Compound, Space group, System, Theory, Remark, Surface energy [J/m2]
gold tantalum selenide Au3TaSe4, #215, (111) slab, r2SCAN+rVV10, may be polar, 0.58